We ran HSE06 (relaxed in HSE06) on a-InGaZnO (In:Ga:Zn = 2:3:1) with one O atom replaced by F (at an O site originally bonded to Ga at 1.86 Å, Ga at 1.87 Å, In at 2.30 Å) (remark: a learned potential made the glass; not checked against measurements; one site in one model) and found that its reaction energy for filling the oxygen vacancy with ½F2 (charge state 0 → +1, Fermi level at the CBM, negative if favorable) is -4.43 eV and its reaction energy for filling the oxygen vacancy with ½F2 (charge state +2 → +1, Fermi level at the CBM, negative if favorable) is -4.67 eV. When Si adatom on Rh(111) precovered with 7.0 SiCl per nm² (1.01 nm² cell) is calculated with optB88-vdW//rev-vdW-DF2 (remark: the same calculation in rev-vdW-DF2 missed its lab check on clean surfaces), the reaction energy of formation from gaseous SiH4 and gaseous H2 is -1.13 eV and the weakening of adsorption relative to the clean surface (positive if weaker) is 0.25 eV.